Calculated properties

beta-N4Si3, C on the Si site adjacent to C on the Si site, charge -1, spin 1/2, about C1 symmetry, nucleus: N with 1 C at 1.47 Å and 2 Si at 1.76 to 1.78 Å, 1.47 Å from the atom with the most spin by DD-PBE0 on HSE06 geometries (remark: this charge is never the stable one) => a_iso(¹⁴N) -2.90 MHz, nitrogen-14 anisotropic hyperfine parameter (A∥ − a)/2 2.29 MHz, quadrupolar coupling constant CQ for nitrogen-14 -3.92 MHz, Voronoi spin population of the atom 0.040 electrons